DFT results

PBEsol predicts that Ba(La) in orthorhombic lanthanum orthotantalate (1 of 4 replaced) has a substitution energy of 3.76 eV. r2SCAN+rVV10 predicts that Zn(Cu) in CuAu-ordered copper aluminum selenide [P-4m2] (1 of 8 replaced) (remark: doubtful) has a substitution energy of 1.43 eV. HSE06 predicts that Ca(Nb) (5-fold site) in gamma-Nb4N3 (1 of 20 replaced) has a substitution energy of 0.76 eV. r2SCAN predicts that La(Nb) in cubic perovskite NbBaO3 (1 of 7 replaced) has a substitution energy of -0.68 eV. r2SCAN+D3(BJ) predicts that Cd(In) in Al3In2P5 [C2] (1 of 6 replaced) has a substitution energy of 1.48 eV. HSE06 gives Ti(Hf) (site 1 of 2) in Hf4C2SbAs [P-6m2] (1 of 16 replaced) a substitution energy of 0.34 eV. PET-OMat-S (machine-learned potential) predicts that Tl substituting for In (site 1 of 2) in Ti2In5 [P4/mbm] (1 in 20) has a substitution energy of 0.47 eV. PBEsol gives O substituting for N (site 3 of 4) in Y6ScInN8 [P2/m] (1 in 16) a substitution energy of -3.12 eV. MACE-MPA-0 (machine-learned potential) gives Au(Pt) in Ni4PtHf [F-43m] (1 of 4 replaced) a substitution energy of 0.48 eV. PET-OMAD-S (machine-learned potential) gives As(Te) (site 10 of 10) in Ge2Bi2Te5 [P1] (1 of 20 replaced) a substitution energy of 0.51 eV. HSE06 predicts that Se substituting for Te in BeZn3Te4 [P-43m] (1 in 16) (remark: doubtful: it includes the strain energy of another functional's geometry) has a substitution energy of -0.46 eV. r2SCAN+SOC predicts that Cd(Ag) in In2Cu2AgNi [P3m1] (1 of 6 replaced) has a substitution energy of -0.06 eV.